Simulation summary

formula, theory, Hirshfeld charge q(Ga) in the first product [e], r(Si–F) for the bond formed in the second product [Å], Si–F Mayer bond order in the second product (new bond), partial atomic charge of silicon in the second product (Hirshfeld method) [e]
the gas-phase abstraction GaF3 + SiH3 → GaF2 + SiH3F, ωB97X-D3(BJ), 0.60, 1.61, 1.06, 0.43